Computed values

NiPd14Pt (Amm2) was studied in r²SCAN with spin–orbit coupling, where its magnetic anisotropy constant equals 0.089 MJ/m³ and its magnetic anisotropy energy equals 0.13 meV per magnetic atom.